Computed values

PBE+D3(BJ) predicts that a (11-20)-oriented surface of pilsenite (Bi<sub>4</sub>Te<sub>3</sub>) (11.1 Å film) has a work function of 4.30 eV.
DFT (PBE) predicts that silicon-site iron (site 2 of 2) in HfZrSi<sub>2</sub>O<sub>8</sub> in I-4m2, No. 119 (1 in 6) (remark: doubtful) has a net spin moment of the cell of 4 μB and a largest spin moment on one atom of 3.029 μB.